Calculated properties

| Crystal | Symmetry | Case | Theory | Result |
|---|---|---|---|---|
| Cu4SnAs10 | R3m | mercury at the copper position (Hg_Cu) (4-fold site), substituted fraction x = 1/8 | PBE | lattice parameter a 8.046 angstrom; unit-cell parameter c 19.50 angstrom; mean distance between the dopant and its 4 nearest neighbours 2.605 angstrom; volume change per atom 4.601 % |
| Nb4C3Si MAX phase | - | antimony at the silicon position (Sb_Si), x_Sb = 25% | PBEsol | DOS near EF (about ±0.4 eV) 0.438 states/eV per atom |
| MgCu3 | R-3m | - | PET-OMAD-S (machine-learned potential) | Hill-averaged shear modulus GH 30.67 GPa; VRH-averaged elastic modulus E 83.57 GPa; elastic stiffness constant C11 155.2 GPa; elastic stiffness constant C12 70.35 GPa; elastic stiffness constant C13 64.27 GPa; elastic stiffness constant C33 207.3 GPa |
| beta-Ge3N4 | - | bismuth at the germanium position (Bi_Ge), substituted fraction x = 1/12 | PBE | calculated largest Eg near the Fermi energy 0.597 eV; calculated energy of the lowest unoccupied state relative to the highest occupied state 0.000 eV |